Simulation summary

Q: What does DFT-r2SCAN give for the nearest metal to an H on metal at interstitial H (charge -1) in InGaZnO4 (amorphous, low density, 5.24 g/cm³) (remark: such values missed their lab check; a learned potential made the glass; some sites aren't minima in HSE06; some sites include a lasting rearrangement of the glass; most sites probably have a lower form)?
A: The zinc-67 quadrupolar coupling magnitude C_Q averaged across 12 sites where the atom is zinc is 21.1 MHz, the 12-site minimum of the magnitude of C_Q = eQV_zz/h for Zn-67 where the atom in question is Zn is 8.6 MHz, the maximum magnitude of the ⁶⁷Zn quadrupolar coupling constant C_Q over 12 sites where that atom is Zn is 38.0 MHz and the spread (1 s.d.) in the absolute value of the nuclear quadrupole coupling constant C_Q of ⁶⁷Zn among 12 sites where the atom is zinc is 9.0 MHz.

Q: What does LAK on r2SCAN geometries give for the nearest metal to an H on metal at an O vacancy holding one H (charge -1; with two electrons trapped on metals) in non-crystalline In–Ga–Zn oxide with [In]:[Ga]:[Zn] = 1:3:2 (remark: such values missed their lab check; a learned potential made the glass; some sites may ionize in a larger cell; some sites aren't minima in HSE06; some sites include a lasting rearrangement of the glass; most sites are probably less stable than at charge +1)?
A: The zinc-67 quadrupolar coupling magnitude C_Q averaged across 6 sites where the atom is zinc is 26.3 MHz, the 6-site minimum of the magnitude of C_Q = eQV_zz/h for Zn-67 where the atom in question is Zn is 11.7 MHz, the maximum magnitude of the ⁶⁷Zn quadrupolar coupling constant C_Q over 6 sites where that atom is Zn is 40.0 MHz and the spread (1 s.d.) in the absolute value of the nuclear quadrupole coupling constant C_Q of ⁶⁷Zn among 6 sites where the atom is zinc is 9.8 MHz.